wurtzite BeO (space group P63mc), vacancy of O next to interstitial H, charge -1, atom: Be with 4 O at 1.60 to 1.65 Å, 3.1 Å from the defect
functional: r2SCAN ΔSCF
remark: such values missed their lab check, which had only other elements; functionals differ on Be's initial-state shifts
Be 1s BE shift due to initial-state effects, relative to the perfect lattice: -0.73 eV
final-state contribution to the Be 1s core-level shift relative to the perfect crystal: -0.03 eV

zinc-blende boron nitride, V_N-Be_B pair, charge 0, atom: Be with 3 N at 1.63 Å, part of the defect
functional: r2SCAN ΔSCF
remark: such values missed their lab check, which had only other elements; functionals differ on Be's initial-state shifts
initial-state contribution to the Be 1s core-level shift relative to substitutional Be on the B site in charge state -1: 1.61 eV
Be 1s XPS shift due to final-state effects (referenced to beryllium substituting for boron in the -1 charge state): -0.26 eV

zinc-blende indium(III) phosphide (space group F-43m), Se_P-Be_In pair, charge 0, atom: Be with 3 P at 2.21 Å and 1 Se at 2.47 Å, part of the defect
functional: r2SCAN ΔSCF
remark: such values missed their lab check, which had only other elements; one k-point can split like atoms by about 0.3 eV; functionals differ on Be's initial-state shifts
initial-state contribution to the Be 1s core-level shift relative to substitutional Be on the In site in charge state -1: 0.50 eV
Be 1s XPS shift due to final-state effects (referenced to beryllium substituting for indium in the -1 charge state): 0.15 eV